Simulation summary

An N vacancy (charge +3; 4.1 Å into the Al0.25Ga0.75N from the interface at the N face (000-1) of GaN; nearest its centre are Al at 2.4 Å, Ga at 2.4 Å and Ga at 2.4 Å) in a stack of Al0.25Ga0.75N coherently grown on (0001)-oriented GaN was studied in PBEsol on HSE06 geometries (remark: atoms' shifts narrowly missed their lab check; one small model of the interface; the alloy is an ordered stand-in), where its defect-induced initial-state Al 2p CLS of a single atom at 2.4 Å from the centre of the defect equals 1.69 eV, its mean initial-state Ga 2p core-level shift (CLS) in binding energy due to the defect for 2 atoms at 2.4 Å from its centre equals 1.95 eV, its defect-induced initial-state Ga 2p CLS of a single atom at 2.6 Å from the centre of the defect equals 1.71 eV, its mean initial-state N 1s core-electron binding energy shift (ΔCEBE) induced by the defect on 2 atoms lying 3.1 Å from its centre, the lower in value of 2 classes at that radius equals 1.16 eV, its defect-induced initial-state N 1s binding-energy shift for one atom 3.1 Å from the defect center (higher-valued of 2 site types at that distance) equals 1.25 eV and its defect-induced initial-state Ga 2p CLS of a single atom at 3.2 Å from the centre of the defect equals 1.17 eV.